Crystal; Space group; Functional; Remark; Formation energy [eV per atom]
MnFe3Co3; Fmm2; SevenNet-l3i5 (machine-learned potential); doubtful: it relaxed to a cell whose proportions differ from the given one's by over 8%; -0.02
FeNaP; P4/nmm; r2SCAN-L; doubtful: it includes the strain energy of another functional's geometry; -0.48